perovskite CaTiO₃:La,Ga (1 La_Ca + 1 Ga_Ti per 8 f.u.), one quasi-random cell, stress-free, space group P1, pseudocubic axes a ≤ b ≤ c, single domain at 0 K and fixed strain
functional: r²SCAN+rVV10 with PBEsol's Born charges and ε∞
remark: this method missed its lab check; the cell is polar, so this may be a frozen ferroelectric's response; r2SCAN+rVV10 overestimates undoped CaTiO3's permittivity
⟨ε_s⟩: 167
a-axis static dielectric constant: 121
static permittivity ε_b: 213
static k value in the c direction: 168

rutile TiO₂ with 1 Ti replaced by Al and 1 by Ta in a supercell of 8 formula units, lowest arrangement found, (110) film at -2% biaxial strain, space group Cm, the ideal rutile cell's axes a ≤ b, single domain at 0 K and fixed strain
functional: r²SCAN+rVV10 with PBEsol's Born charges and ε∞
remark: this method missed its lab check; for one orientation of the dopants; the cell is polar, so this may be a frozen ferroelectric's response; undoped rutile TiO2 comes out much too soft
⟨ε_s⟩: 64.1
static dielectric constant perpendicular to the film: 102
a-axis static dielectric constant: 69.4
static permittivity ε_b: 69.4
static k value in the c direction: 53.5

tetragonal (P42/nmc) HfO2 with Sc on 9.38% of the cation sites and P on 9.38% of the cation sites, stress-free, one quasi-random Hf26Sc3P3O64 cell
functional: r²SCAN+rVV10
remark: this method missed its lab check; the tetragonal cell is distorted, and is tetragonal only on average; the cell is held, and may deform if free
direction-averaged clamped-strain static permittivity: 32.0
smallest principal component of the clamped static dielectric tensor: 21.8
intermediate principal value of the clamped static dielectric tensor: 31.4
maximum principal value of the clamped static dielectric tensor (constant strain): 42.9

polar orthorhombic Hf₀.₅Zr₀.₅O₂ (space group 29) with cation-site La at 12.5% and compensating O vacancies on 3.12% of the O sublattice, (001) film at 0% biaxial strain, one quasi-random Hf14Zr14La4O62 cell
functional: LDA
remark: not checked against measurements; the polar phase is strongly distorted
direction-averaged clamped-strain static permittivity: 28.8
out-of-plane static relative permittivity of the film, strain-clamped: 35.5
direction-averaged optical permittivity: 5.23
static dielectric tensor component ε_11 at fixed strain, with 1 along the long axis a: 23.2
ε_22^S (static): 27.7
clamped static relative permittivity along the polar axis c: 35.5

monoclinic (P21/c) Hf0.5Zr0.5O2 with Sn on 6.25% of the cation sites, clamped to the polar phase's (001) plane at +2% biaxial strain, in its own lowest orientation, one quasi-random Hf15Zr15Sn2O64 cell
functional: r2SCAN
remark: not checked against measurements
direction-averaged clamped-strain static permittivity: 18.9
static out-of-plane κ at fixed strain, long and twofold axes in the film plane: 21.6
direction-averaged optical permittivity: 4.67
smallest principal component of the clamped static dielectric tensor: 15.7
intermediate principal value of the clamped static dielectric tensor: 19.3
maximum principal value of the clamped static dielectric tensor (constant strain): 21.7

P42/nmc-phase ZrO₂ with 12.5% Al and 6.25% Ti cation substitution, compensated by vacancies on 3.12% of the O sites, stress-free, one quasi-random Zr26Al4Ti2O62 cell
functional: PBEsol
remark: the same calculation in r2SCAN+rVV10 missed its lab check; the tetragonal cell is distorted, and is tetragonal only on average
direction-averaged clamped-strain static permittivity: 41.2
smallest principal component of the clamped static dielectric tensor: 21.7
intermediate principal value of the clamped static dielectric tensor: 41.6
maximum principal value of the clamped static dielectric tensor (constant strain): 60.3

polar orthorhombic (Pca21) Hf0.5Zr0.5O2 with Dy on 18.8% of the cation sites and compensating vacancies on 4.69% of the O sites, stress-free, one quasi-random Hf13Zr13Dy6O61 cell
functional: r²SCAN+rVV10
remark: the polar phase is strongly distorted; a more distorted form of the stress-free polar phase is lower
direction-averaged clamped-strain static permittivity: 26.6
static dielectric tensor component ε_11 at fixed strain, with 1 along the long axis a: 22.1
ε_22^S (static): 24.7
clamped static relative permittivity along the polar axis c: 33.0

ZrO₂ in the tetragonal P42/nmc structure with Sc replacing 6.25% of the cations, charge-balanced by vacancies on 1.56% of the O sites, clamped to the polar phase's (111) plane at +2% biaxial strain, in its own lowest orientation, one quasi-random Zr30Sc2O63 cell
functional: PBEsol
remark: the same calculation in r2SCAN+rVV10 missed its lab check; the tetragonal cell is distorted, and is tetragonal only on average
direction-averaged clamped-strain static permittivity: 34.5
static permittivity normal to the film at fixed strain, with its fourfold axis at about 55° to the film's normal: 28.3
smallest principal component of the clamped static dielectric tensor: 21.2
intermediate principal value of the clamped static dielectric tensor: 34.1
maximum principal value of the clamped static dielectric tensor (constant strain): 48.2